- Cs2HgS2 [I4/mmm]: r²SCAN+rVV10 E_form -1.02 eV per atom
- tetragonal MgPt2ZnH [P4/mmm, No. 123]: DFT-PBE E_form -0.52 eV per atom
- Cs2PdBr6 [P-3m1]: r²SCAN+rVV10 E_form -1.15 eV per atom
- trigonal Cu2Al3 [P-3m1, No. 164]: DFT (r2SCAN) E_form -0.19 eV per atom
- orthorhombic ordered Mg0.5Zn0.5ThN2 [Pmma, No. 51]: DFT (r2SCAN) E_form -1.23 eV per atom
- rhombohedral KSnH3 [R3m, No. 160]: DFT (r2SCAN) E_form -0.05 eV per atom
- tetragonal Mo5Si6 [I4/mmm, No. 139]: DFT (r2SCAN) E_form -0.13 eV per atom
- rhombohedral LiHfS2 [R-3m, No. 166]: r²SCAN+rVV10 E_form -1.71 eV per atom
- hexagonal BeZrN2 [P6_3/mmc, No. 194]: DFT (r2SCAN) E_form -1.38 eV per atom
- rhombohedral Bi2Sb2Te3 [R-3m, No. 166]: r²SCAN+rVV10 E_form -0.18 eV per atom
- Li3NbO4 [I-43m]: hybrid DFT (HSE06) E_form -2.50 eV per atom
- orthorhombic Na2GeS3 [Cmc2_1, No. 36]: DFT (r2SCAN) E_form -0.98 eV per atom